{"compound": "MgMnCoPt", "space_group": "P4̄2m, no. 111", "method": "HSE12", "N(E) within ~0.4 eV of EF [states/eV per atom]": 0.302, "DOS spin polarization near EF [%]": -23.17, "max. atomic spin moment ms [μ_B]": 4.071}
{"compound": "Sn₆TeSe", "space_group": "Pmm2, no. 25", "system": "+1.6% biaxial strain in the (010) plane", "method": "TM", "remark": "doubtful", "N(E) within ~0.4 eV of EF [states/eV per atom]": 0.400}